DFT results

Task: estimate the r2SCAN+U result for BiMnO(AsO4) in P-1, No. 2 (at 600 K).
Answer: cubic-to-harmonic force ratio in percent at classical thermal displacements 22, percentage contribution of four-phonon processes to the scattering of heat-carrying phonons 13 and coherences' conductivity κC as a percentage of total lattice thermal conductivity 25

Task: estimate the r²SCAN result for zircon-type hafnium orthosilicate (at 600 K).
Answer: cubic-to-harmonic force ratio in percent at classical thermal displacements 17, percentage contribution of four-phonon processes to the scattering of heat-carrying phonons 7 and coherences' conductivity κC as a percentage of total lattice thermal conductivity 5

Q: What does r²SCAN give for BaLaAgO3 in P2_1/m, No. 11 (at 300 K)?
A: The cubic-to-harmonic force ratio in percent at classical thermal displacements is 20, the percentage contribution of four-phonon processes to the scattering of heat-carrying phonons is 12 and the coherences' conductivity κC as a percentage of total lattice thermal conductivity is 10.

Task: estimate the r2SCAN+rVV10 result for ordered Mg0.5Hg0.5Se in P3m1, No. 156 (at 300 K).
Answer: cubic-to-harmonic force ratio in percent at classical thermal displacements 27, percentage contribution of four-phonon processes to the scattering of heat-carrying phonons 37 and coherences' conductivity κC as a percentage of total lattice thermal conductivity 5